First-principles data

W5Mo3 (R32), (10-10) surface, 10.2 Å film | PBEsol | workfunction: 4.47 eV
Nb4InTe4Se4 (F-43m), (001) surface, 5.5 Å film | r2SCAN | workfunction: 4.90 eV
Ti2PtSi2 (P4/mbm), (100) surface, 15.4 Å film | r2SCAN | workfunction: 3.94 eV
Ru2Rh (P-3m1), (0001) surface, 12.8 Å film | OFR2 | workfunction: 5.01 eV
Fe2Ir (C2/m), (100) surface, 12.5 Å film | PBEsol | workfunction: 4.64 eV
Nb5S2 (I4/mmm), (110) surface, 7.1 Å film | r2SCAN+rVV10 | workfunction: 4.12 eV
Sc3CoIn2 (P4/mmm), (110) surface, 6.7 Å film | r2SCAN+rVV10 | workfunction: 4.04 eV
Y2Pt (Pnma), (001) surface, 4.4 Å film | PBEsol | workfunction: 2.63 eV
Pd3Au3Ag (P63/m), (0001) surface, 11.7 Å film | HSE06 | workfunction: 5.21 eV
BaZnAl3, film with its surfaces parallel to the (100) planes, about 13 Å thick | optB88-vdW | workfunction: 3.75 eV
RhCoP (P4/nmm), (101) surface, 9.0 Å film | HSE06 (remark: doubtful) | workfunction: 4.36 eV
orthorhombic tungsten monophosphide, (110) surface, 7.0 Å film | r2SCAN | workfunction: 4.65 eV
Rh4PdAl5 (P4/mmm), (110) surface, 6.3 Å film | PBEsol | workfunction: 4.84 eV
TiVAs (P4/nmm), (101) surface, 9.5 Å film | SOGGA | workfunction: 3.00 eV
marcasite-type nickel diselenide, (001) surface, 5.4 Å film | r2SCAN | workfunction: 4.92 eV
SrLa4 (I4/mmm), (101) surface, 11.0 Å film | r2SCAN | workfunction: 2.78 eV